First-principles data

## Nb1 S2 Se2 W1 (space group #156), neutral Se monovacancy (VSe) (site 4 of 4), 48-atom supercell
r2SCAN+rVV10 results
mean outward shift of the defect site's first shell of neighbours: 0.151 Å
largest shift of a host atom: 0.285 Å

## Rh7Ni (space group Fm-3m), neutral Ni vacancy, 32-atom cell
r²SCAN results
mean outward shift of the defect site's first shell of neighbours: -0.013 Å
largest shift of a host atom: 0.013 Å

## S1 Se1 Sn1 (space group #5), neutral Se-on-S antisite defect (SeS), 36-atom supercell
PBEsol results
mean outward shift of the defect site's first shell of neighbours: 0.026 Å
largest shift of a host atom: 0.081 Å

## HfTi5Ga6 (space group Immm), neutral Ti vacancy (site 1 of 3), 36-atom cell
r²SCAN results
mean outward shift of the defect site's first shell of neighbours: -0.032 Å
largest shift of a host atom: 0.077 Å

## Al1 Ga7 Se4 Te4 (space group #156), neutral Ga monovacancy (VGa) (site 3 of 7), 48-atom supercell
r2SCAN+D3(BJ) results
mean outward shift of the defect site's first shell of neighbours: -0.327 Å
largest shift of a host atom: 1.381 Å

## B1 Ge1 Nb2 (space group #194), neutral Ge-on-B antisite defect (GeB), 32-atom supercell
r²SCAN results
mean outward shift of the defect site's first shell of neighbours: 0.153 Å
largest shift of a host atom: 0.154 Å

## ordered SnS1.75Te0.25 (space group #6), neutral Sn-on-S antisite defect (SnS) (site 4 of 7), 24-atom supercell
r2SCAN+D3(BJ) results
mean outward shift of the defect site's first shell of neighbours: 0.062 Å
largest shift of a host atom: 0.677 Å

## S3 Se2 Te3 Zn8 (space group #6), neutral Te monovacancy (VTe) (site 2 of 3), 32-atom supercell
PBEsol results
mean outward shift of the defect site's first shell of neighbours: -0.320 Å
largest shift of a host atom: 0.707 Å

## ordered Hf0.75Ti0.25N (space group #123), neutral Ti-on-Hf antisite defect (TiHf) (site 2 of 2), 32-atom supercell
r²SCAN results
mean outward shift of the defect site's first shell of neighbours: -0.010 Å
largest shift of a host atom: 0.025 Å

## Mo15 Nb1 (space group #221), neutral Mo monovacancy (VMo) (site 3 of 4), 32-atom supercell
r²SCAN results
mean outward shift of the defect site's first shell of neighbours: -0.006 Å
largest shift of a host atom: 0.038 Å

## Pb5 Sn1 Te6 (space group #10), neutral Pb monovacancy (VPb) (site 2 of 3), 24-atom supercell
r²SCAN results
mean outward shift of the defect site's first shell of neighbours: -0.019 Å
largest shift of a host atom: 0.198 Å

## S3 Tl2 Zr1 (space group #11), neutral Zr monovacancy (VZr), 24-atom supercell
r2SCAN+rVV10 results
mean outward shift of the defect site's first shell of neighbours: 0.294 Å
largest shift of a host atom: 0.849 Å